{"formula": "monoclinic AgAu2Zn2", "sg": "C2/m", "case": "197Au nuclear gamma resonance (NGR) spectrum", "xc": "DFT (r2SCAN)", "quadrupole splitting (Au) [mm/s]": -0.70, "field gradient Vzz (Au) [×10²¹ V/m²]": -6.19, "field gradient's asymmetry (Au)": 0.66}
{"formula": "gillespite-type CaCrSi4O10", "case": "300 K", "xc": "r²SCAN+U", "median speed (heat carriers along the worst direction) [km/s]": 1.8}
{"formula": "1L InSe/Ag(110) interface", "xc": "r²SCAN+rVV10", "change of vacuum level on adding the sheet [eV]": 0.041}
{"formula": "rhombohedral Pt3CuB", "sg": "R-3m", "xc": "DFT (r2SCAN)", "field gradient Vzz (Pt) [×10²¹ V/m²]": -10.9, "field gradient's asymmetry (Pt)": 0.13}
{"formula": "triclinic Ba2EuBiO6", "sg": "P-1", "xc": "DFT (r2SCAN)", "sizes of spin moments (with spin-orbit coupling, Eu) [μB]": 5.88}
{"formula": "monoclinic silicon monotelluride", "sg": "Cm", "xc": "r²SCAN + SOC", "remark": "The undoped crystal's own electrons and holes change the coefficient by 10 μV/K or more up to 10¹⁸ per cm³ at 600 K and up to 10¹⁹ at 900 K, and the second set's often at heavier doping and lower temperature too. Those values, of which some even have their sign reversed, hang on the gap, and on giving electrons and holes the same relaxation time. r2SCAN usually makes a gap too narrow. HSE06 gives these bands a gap of 0.92 eV", "undoped Seebeck coefficient (best conducting, 300 K) [μV/K]": -15}
{"formula": "cubic NbMnIrGa", "sg": "F-43m", "xc": "r²SCAN + SOC", "orbital moments (spins along c, Mn) [μB]": 0.030, "orbital moments (spins along c, Ir) [μB]": 0.004, "orbital moments (spins along a, Mn) [μB]": 0.031, "orbital moments (spins along a, Ir) [μB]": -0.013}
{"formula": "tetragonal MgZrPd2Bi2", "sg": "I-42d", "xc": "DFT (r2SCAN)", "quadrupole coupling size (Zr) [MHz]": 1.56, "highest NQR line (Zr) [MHz]": 0.469}
{"formula": "AuGeSe", "sg": "Pca21", "xc": "DFT (r2SCAN)", "field gradient Vzz (Au) [×10²¹ V/m²]": -5.34, "field gradient's asymmetry (Au)": 0.41, "quadrupole coupling size (Au) [MHz]": 70.6, "highest NQR line (Au) [MHz]": 36.3}
{"formula": "trigonal AgScSe2", "sg": "P-3m1", "case": "selenium-site fluorine (F_Se)", "xc": "hybrid DFT (HSE06)", "transition level above valence band (+1/-1) [eV]": 1.34, "transition level below conduction band (+1/-1) [eV]": 0.18}
{"formula": "tetragonal NaLi3SiO4", "sg": "I4_1/a", "case": "oxygen-site nitrogen (N_O), Wyckoff position 16f (0.05, 0.42, 0.7), at the chemical potential limit most favorable to the defect", "xc": "r²SCAN with HSE06 band edges", "formation energy with Fermi level at valence band top (charge +1) [eV]": 0.52}
{"formula": "tetragonal La2FeCuN", "sg": "P4/mmm", "xc": "r²SCAN + SOC", "magnetic anisotropy constant [MJ/m³]": -0.18, "magnetic anisotropy energy [meV per magnetic atom]": -0.12}
{"formula": "monoclinic Ag2CdSiTeSe3", "sg": "Cm", "xc": "r²SCAN+rVV10", "rms displacement at 298 K (Si, a) [Å]": 0.113, "rms displacement at 298 K (Si, b) [Å]": 0.112, "rms displacement at 298 K (Si, c) [Å]": 0.117, "rms displacement at 298 K (Te, a) [Å]": 0.128, "rms displacement at 298 K (Te, b) [Å]": 0.210, "rms displacement at 298 K (Te, c) [Å]": 0.151}
{"formula": "P-43m Cu3VS4(110)/Fd-3m Ca2Nb2O7(110)", "xc": "r²SCAN+rVV10", "work of separation [J/m²]": 0.44}
{"formula": "tetragonal SrMg2Au2", "sg": "I4/mmm", "xc": "DFT (r2SCAN)", "field gradient's asymmetry (Au)": 0.00, "quadrupole coupling size (Au) [MHz]": 225, "highest NQR line (Au) [MHz]": 112}
{"formula": "monoclinic Mn2PdAu2", "sg": "C2/m", "xc": "r²SCAN + SOC", "orbital moments (spins along [301], Mn) [μB]": 0.008, "orbital moments (spins along [301], Pd) [μB]": 0.001, "orbital moments (spins along [301], Au) [μB]": 0.011, "orbital moments (spins along b, Mn) [μB]": 0.008}
{"formula": "orthorhombic LaAuGa3", "sg": "Cmcm", "xc": "DFT (r2SCAN)", "field gradient Vzz (Au) [×10²¹ V/m²]": 2.58, "field gradient's asymmetry (Au)": 0.66}
{"formula": "tetragonal Ba4Fe2S4I5", "sg": "I4/m", "xc": "DFT (r2SCAN)", "Curie Weiss temperature [K]": -613}
{"formula": "triclinic C28H40O2", "sg": "P-1", "xc": "r²SCAN+rVV10 shifted to the HSE06 gap", "direct absorption at 589 nm [per μm]": 0.82, "efficiency of an ideal solar cell 0.5 μm thick by direct absorption [%]": 9.7}
{"formula": "tetragonal La2Au3Ga4Al", "sg": "P-4m2", "xc": "DFT (r2SCAN)", "bulk over shear modulus": 3.07}
{"formula": "K2N2F", "sg": "C2/m", "xc": "DFT (r2SCAN)", "net magnetic moment [μB/atom]": 0.0}
{"formula": "tetragonal zinc silicon nitride", "sg": "I-42d", "xc": "DFT (r2SCAN)", "refractive indices for light polarised (across c)": 2.216, "refractive indices for light polarised (along c)": 2.185, "measured": "ZnSiN2 (Pna21): refractive index = 2.18 (film, at 676.4 nm, in the basal plane, TM guided mode, assumed to be n_y), refractive index = 2.205 (film, at 676.4 nm, along c, TE max guided mode, assumed to be n_z)"}
{"formula": "Ca2TaPt3Ge4", "sg": "P-4m2", "xc": "DFT (r2SCAN)", "quadrupole coupling size (Ta) [MHz]": 282, "highest NQR line (Ta) [MHz]": 60.4}
{"formula": "monoclinic Li4SnIrO6", "sg": "C2", "xc": "DFT (r2SCAN)", "field gradient Vzz (Ir) [×10²¹ V/m²]": -31.3, "field gradient's asymmetry (Ir)": 0.07, "quadrupole coupling size (Ir) [MHz]": 617, "highest NQR line (Ir) [MHz]": 309}
{"formula": "monoclinic C10H10AuN2O2S8", "sg": "P2_1/c", "xc": "r²SCAN+rVV10", "quadrupole coupling size (Au) [MHz]": 194, "highest NQR line (Au) [MHz]": 103}
{"formula": "monoclinic Y2IrGa2", "sg": "C2/m", "case": "193Ir nuclear gamma resonance (NGR) spectrum", "xc": "DFT (r2SCAN)", "quadrupole splitting (Ir) [mm/s]": -3.26, "field gradient Vzz (Ir) [×10²¹ V/m²]": -20.7, "field gradient's asymmetry (Ir)": 0.38}
{"formula": "tetragonal YFeCuGe2", "sg": "I-4m2", "xc": "r²SCAN + SOC", "orbital moments (spins along c, Fe) [μB]": 0.068, "orbital moments (spins along [110], Fe) [μB]": 0.064}
{"formula": "K(110) on top of LiAlO2(100) (γ-LiAlO2 structure)", "xc": "r²SCAN+rVV10", "remark": "this method failed a lab check: a work of adhesion's change between two substrates", "work of separation [J/m²]": 0.30, "work of adhesion (at most twice the metal's surface energy) [J/m²]": 0.30, "contact angle [degrees]": 10}
{"formula": "orthorhombic Sc6AuGa5", "sg": "Cmmm", "xc": "DFT (r2SCAN)", "field gradient Vzz (Au) [×10²¹ V/m²]": 1.02, "field gradient's asymmetry (Au)": 0.89, "quadrupole coupling size (Au) [MHz]": 13.4, "highest NQR line (Au) [MHz]": 7.56}
{"formula": "monoclinic Tl3Ce2USe6", "sg": "C2/m", "xc": "r²SCAN+rVV10", "mean Bader charge (Tl) [e]": 0.56, "mean Bader charge (Ce) [e]": 1.77, "mean Bader charge (U) [e]": 1.85, "mean Bader charge (Se) [e]": -1.18}
{"formula": "ErAu on ZnO(0001)", "xc": "DFT (r2SCAN)", "interface energy [J/m²]": -3.82}
{"formula": "monoclinic MnRhSbO6", "sg": "C2/c", "xc": "r²SCAN+U", "field gradient Vzz (Mn) [×10²¹ V/m²]": -3.12, "field gradient's asymmetry (Mn)": 0.50, "quadrupole coupling size (Mn) [MHz]": 24.9, "highest NQR line (Mn) [MHz]": 7.16, "field gradient Vzz (Rh) [×10²¹ V/m²]": 6.54, "field gradient's asymmetry (Rh)": 0.23}